Calculated properties

We ran DFT (r2SCAN) on ThReB<sub>4</sub> in Cmmm, orthorhombic and found that its unscreened plasma energy of the conduction electrons is 3.06 eV, its unscreened plasma energy (minimum over polarisation directions) is 2.54 eV, its lowest-energy plasmon is 20.21 eV, its α<sub>s</sub> (opaque sample) is 55 %, its visible light transmittance of a 10 nm film is 32 % and its spectral width of the indefinite-permittivity range is 0.00 eV.
When Y<sub>2</sub>Al<sub>3</sub>Si<sub>2</sub> in C2/m, monoclinic is calculated with DFT (r2SCAN), the unscreened plasma energy of the conduction electrons is 4.30 eV, the unscreened plasma energy (minimum over polarisation directions) is 3.85 eV, the lowest-energy plasmon is 15.49 eV, the α<sub>s</sub> (opaque sample) is 41 %, the visible light transmittance of a 10 nm film is 16 % and the spectral width of the indefinite-permittivity range is 0.00 eV.
When CoNiZn<sub>2</sub> in I4/mmm, tetragonal is calculated with DFT (r2SCAN), the unscreened plasma energy of the conduction electrons is 3.91 eV, the unscreened plasma energy (minimum over polarisation directions) is 3.40 eV, the lowest-energy plasmon is 14.58 eV, the −Re(ε)/Im(ε) at a wavelength of 633 nm is 0.44, the α<sub>s</sub> (opaque sample) is 39 % and the visible light transmittance of a 10 nm film is 29 %.
When Ca<sub>2</sub>YMgSe<sub>4</sub> in P2/m, monoclinic is calculated with DFT (r2SCAN), the unscreened plasma energy of the conduction electrons is 3.27 eV, the unscreened plasma energy (minimum over polarisation directions) is 2.93 eV, the lowest-energy plasmon is 1.58 eV, the width of the transparent region above the plasmon frequency is 2.18 eV, the α<sub>s</sub> (opaque sample) is 72 % and the visible light transmittance of a 10 nm film is 90 %.
When Ru2ZnB in Cmcm is calculated with DFT (r2SCAN), the unscreened plasma energy of the conduction electrons is 4.55 eV, the unscreened plasma energy (minimum over polarisation directions) is 2.79 eV, the lowest-energy plasmon is 15.71 eV, the α<sub>s</sub> (opaque sample) is 43 %, the visible light transmittance of a 10 nm film is 18 % and the spectral width of the indefinite-permittivity range is 0.00 eV.
When Y<sub>7</sub>In<sub>3</sub>C<sub>2</sub> in Cmmm, orthorhombic is calculated with DFT (r2SCAN), the unscreened plasma energy of the conduction electrons is 1.59 eV, the unscreened plasma energy (minimum over polarisation directions) is 1.49 eV, the lowest-energy plasmon is 13.15 eV, the α<sub>s</sub> (opaque sample) is 52 %, the visible light transmittance of a 10 nm film is 23 % and the spectral width of the indefinite-permittivity range is 0.00 eV.
We ran DFT (r2SCAN) on Sr2ZnIn3 in Pmm2 and found that its unscreened plasma energy of the conduction electrons is 4.60 eV, its unscreened plasma energy (minimum over polarisation directions) is 3.04 eV, its lowest-energy plasmon is 10.79 eV, its −Re(ε)/Im(ε) at a wavelength of 633 nm is 0.72, its α<sub>s</sub> (opaque sample) is 37 % and its visible light transmittance of a 10 nm film is 35 %.
When IrIn6Bi2 in Amm2 is calculated with r2SCAN+rVV10, the unscreened plasma energy of the conduction electrons is 4.37 eV, the unscreened plasma energy (minimum over polarisation directions) is 2.94 eV, the lowest-energy plasmon is 12.53 eV, the −Re(ε)/Im(ε) at a wavelength of 633 nm is 0.41, the α<sub>s</sub> (opaque sample) is 31 % and the visible light transmittance of a 10 nm film is 14 %.
We ran DFT (r2SCAN) on AuZn<sub>7</sub> in Fm-3m, cubic and found that its unscreened plasma energy of the conduction electrons is 9.15 eV, its lowest-energy plasmon is 11.32 eV, its −Re(ε)/Im(ε) at a wavelength of 633 nm is 3.3, its α<sub>s</sub> (opaque sample) is 11 %, its visible light transmittance of a 10 nm film is 22 % and its interband ε<sub>2</sub> averaged over 800–2500 nm is 59.
We ran DFT (r2SCAN) on SrIr<sub>3</sub>Si<sub>2</sub> in Imma, orthorhombic and found that its unscreened plasma energy of the conduction electrons is 4.39 eV, its unscreened plasma energy (minimum over polarisation directions) is 2.40 eV, its lowest-energy plasmon is 17.83 eV, its −Re(ε)/Im(ε) at a wavelength of 633 nm is 0.05, its α<sub>s</sub> (opaque sample) is 43 % and its visible light transmittance of a 10 nm film is 37 %.
We ran DFT (r2SCAN) on Y4Ru3 in I-43m and found that its unscreened plasma energy of the conduction electrons is 4.51 eV, its lowest-energy plasmon is 11.55 eV, its α<sub>s</sub> (opaque sample) is 45 %, its visible light transmittance of a 10 nm film is 27 % and its interband ε<sub>2</sub> averaged over 800–2500 nm is 24.
We ran DFT (r2SCAN) on TaAl5 in P6322 and found that its unscreened plasma energy of the conduction electrons is 3.85 eV, its unscreened plasma energy (minimum over polarisation directions) is 3.70 eV, its lowest-energy plasmon is 17.57 eV, its α<sub>s</sub> (opaque sample) is 41 %, its visible light transmittance of a 10 nm film is 15 % and its spectral width of the indefinite-permittivity range is 0.00 eV.
When Mo<sub>2</sub>Zn<sub>2</sub>Al<sub>7</sub> in C2/m, monoclinic is calculated with DFT (r2SCAN), the unscreened plasma energy of the conduction electrons is 3.29 eV, the unscreened plasma energy (minimum over polarisation directions) is 2.39 eV, the lowest-energy plasmon is 17.47 eV, the α<sub>s</sub> (opaque sample) is 52 %, the visible light transmittance of a 10 nm film is 21 % and the spectral width of the indefinite-permittivity range is 0.00 eV.
We ran DFT (r2SCAN) on LaMg<sub>6</sub>Ag<sub>2</sub> in P4/mmm, tetragonal and found that its unscreened plasma energy of the conduction electrons is 5.58 eV, its unscreened plasma energy (minimum over polarisation directions) is 4.32 eV, its lowest-energy plasmon is 10.51 eV, its −Re(ε)/Im(ε) at a wavelength of 633 nm is 0.92, its α<sub>s</sub> (opaque sample) is 22 % and its visible light transmittance of a 10 nm film is 22 %.
We ran DFT (r2SCAN) on Mo2Ga3Al4 in C2/m and found that its unscreened plasma energy of the conduction electrons is 3.00 eV, its unscreened plasma energy (minimum over polarisation directions) is 2.83 eV, its lowest-energy plasmon is 17.67 eV, its α<sub>s</sub> (opaque sample) is 50 %, its visible light transmittance of a 10 nm film is 20 % and its spectral width of the indefinite-permittivity range is 0.00 eV.
We ran DFT (r2SCAN) on CuInGa<sub>2</sub> in Cmcm, orthorhombic and found that its unscreened plasma energy of the conduction electrons is 8.33 eV, its unscreened plasma energy (minimum over polarisation directions) is 7.62 eV, its lowest-energy plasmon is 13.18 eV, its −Re(ε)/Im(ε) at a wavelength of 633 nm is 1.6, its α<sub>s</sub> (opaque sample) is 15 % and its visible light transmittance of a 10 nm film is 12 %.